Compound & Symmetry & Case & Functional & Remark & Result \\
\hline
Pd4AuAgSn4 & Pm & +4.5% [100]/[010] shear strain & DFT-r2SCAN & - & density of states within about 0.2 eV of the Fermi energy 0.327 states/eV per atom; ΔE vs. the undeformed cell 2.235 meV atom⁻¹; τ 0.891 GPa \\
NbAlN2 & P3m1 & - & DFT (LDA) & - & theoretical energy gap 0.0 eV \\
Ca2ZrTiO6 & P4mm & - & DFT-PBEsol & - & theoretical energy gap 3.0 eV \\
HgSnSe2 & R-3m & - & DFT (LDA) & without LO-TO splitting & highest-frequency Γ mode without LO–TO splitting 141 cm⁻¹ \\